First-principles data

- LaSe in Fm3̄m, no. 225, constrained to the LaTe lattice: DFT (PBEsol) (remark: without LO-TO splitting) highest zone-center phonon frequency 129 cm-1
- ReO3-type WO₃, uniaxially strained by -3% along [110]: vdW-DF-C09 calculated band gap 0.41 eV; vs measured: unstrained WO3 (P21/c): band gap 2.75 eV